DFT results

TiVMoCo (F4̄3m, no. 216) was studied in PBEsol, where its volume equals 13 Å³ per atom.